{"formula": "Ti5MoCo4", "sg": "P4/mmm", "case": "+0.75% isotropic strain within the (110) plane", "xc": "vdW-DF-cx", "DOS within ~0.2 eV of EF [states/eV per atom]": 1.062}
{"formula": "Mg2AlIn3O8", "sg": "R-3m", "case": "on the lattice of Mg2AlGa3O8", "xc": "GGA-PBEsol", "low-frequency dielectric constant": 7.8}
{"formula": "low-pressure magnesium boron nitride", "case": "+1.5% isotropic strain within the (0001) plane", "xc": "r2SCANh", "calculated electronic band gap [eV]": 2.33}
{"formula": "MgZn4S4Se", "sg": "R3m", "case": "(0001)-plane biaxial strain: +3%, cell clamped out of plane", "xc": "PET-OMat-S (machine-learned potential)", "E(ε) − E(0) [meV per atom]": 16.83, "mean in-plane stress σ∥ (positive = tensile) [GPa]": 3.917}